[Ru(C$_6$H$_4$O$_2$)(H$_2$O)$_4$]⁺(aq) + C$_6$H$_4$O$_2$²⁻(aq) ⇌ [Ru(C$_6$H$_4$O$_2$)$_2$(H$_2$O)$_2$]⁻(aq) + 2 H$_2$O, ligand, in any protonation state: catecholate; r²SCAN-D4/SMD//B3LYP-D4 with 12 explicit outer waters (remark: the same calculation in ωB97M-V/SMD missed its lab check; the method's mean absolute error on like measurements is 1.9 log units); log₁₀ K$_{bind}$ (25 °C) 18.4
P21/c ZrO$_2$ with 6.25% of the cations replaced by Y and 6.25% by Ta, Zr$_{28}$Y$_2$Ta$_2$O$_{64}$ SQS supercell, one configuration, matched to the polar phase's (001) plane at 0% biaxial strain, own lowest-energy orientation; DFT (LDA) (remark: not checked against measurements); mean strain-clamped static permittivity, electronic plus ionic 19.7; out-of-plane static dielectric constant (constant strain, long axis parallel to the film normal, twofold axis perpendicular to it) 16.2; average high-frequency dielectric constant ε$_∞$ 5.32; smallest principal static relative permittivity, strain-clamped 16.0; middle eigenvalue of the static dielectric tensor at fixed strain 21.0; largest eigenvalue of the static dielectric tensor at fixed strain 22.2